| compound | symmetry | system | theory | result |
|---|---|---|---|---|
| BaSe2F10 | C2/c | holes | r²SCAN + SOC | absolute Seebeck coefficient S(T = 900 K) at doping level N = 1e+18 cm⁻³ 819 μV/K; absolute Seebeck coefficient S(T = 900 K) at doping level N = 1e+19 cm⁻³ 620 μV/K; absolute Seebeck coefficient S(T = 900 K) at doping level N = 1e+20 cm⁻³ 422 μV/K; absolute Seebeck coefficient S(T = 900 K) at doping level N = 1e+21 cm⁻³ 220 μV/K |
| diyttrium carbide electride | R-3m, rhombohedral | 300 K | r²SCAN+rVV10 | median speed of heat-carrying phonons along the lowest-κ direction 3.2 km/s; κ-weighted median phonon lifetime for transport along the least conductive direction 67 ps |